DFT results

Compound	Space group	System	Method	Remark	Result	measured
Mo2CrMn3	R-3m	-	PBEsol	-	N(E) within ~0.4 eV of EF 1.329 states/eV per atom	-
AlB2-type CrB2	P6/mmm	(11-20) surface, 4.4 Å film	PBEsol	-	theoretical E_gap 0.00 eV	bulk CrB2 (P6/mmm): band gap = 0 eV (a metal, no gap)
ZrCu9Zn2	C2/m	neutral zirconium-on-zinc antisite (Zr_Zn), 36-atom cell, chemical potentials of the pure elements	LDA	doubtful: it includes the strain energy of another functional's geometry	formation energy E_f -1.40 eV	-
LaYO3	R-3	-	r²SCAN	-	volume per atom 16.0 Å^3/atom	-